Calculated properties

Crystal & System & Theory & Remark & Energy of the 0/-1 transition level relative to the valence-band edge of Si$_{0.5}$Ge$_{0.5}$ [eV] \\
\hline
Si dangling bond backed by two Si and one Ge near the SiO$_{2}$/Si$_{0.5}$Ge$_{0.5}$(001) interface, with the Si$_{0.5}$Ge$_{0.5}$ strained to Si & 0.8 Å from interface 2 on the Si$_{0.5}$Ge$_{0.5}$ side & HISS & one site in one model; the same calculation in HSE06 failed its lab check on Si and SiC & 0.72 \\